First-principles data

YbIr2 [Fd-3m], Lu substituting for Yb, 1 in 8 / OFR2 / DOS near E<sub>F</sub> (about ±0.4 eV): 0.797 states/eV per atom
AlB2-type VB<sub>2</sub> / optPBE-vdW / DOS near E<sub>F</sub> (about ±0.4 eV): 0.426 states/eV per atom
L12 Ni<sub>3</sub>Fe [Pm-3m, cubic], vanadium atom occupying a nickel lattice site, 1/24 substitution / r²SCAN (remark: doubtful) / DOS near E<sub>F</sub> (about ±0.4 eV): 0.621 states/eV per atom / spin polarisation of the electronic states near the Fermi level: -56.05 % / M<sub>tot</sub> per cell: 38.52 μ_B / highest spin magnetic moment among all atomic sites: 3.191 μ_B
β-Nb<sub>2</sub>C, tin atom occupying a niobium lattice site (Sn<sub>Nb</sub>), 1/18 substitution / r2SCAN+SOC (remark: doubtful: the average over energy may be far from the value at the Fermi level itself, and can even change the other way) / DOS near E<sub>F</sub> (about ±0.4 eV): 0.432 states/eV per atom